[HSE06] Au3InSb2 (I4/mmm), (001) surface, 8.6 Å film: work function Φ = 4.59 eV
[HSE06] MgAg2TeSe4 (Imma), (110) surface, 11.1 Å film: D(E) averaged from about 0.2 eV below to about 0.2 eV above E_F = 0.277 states/eV per atom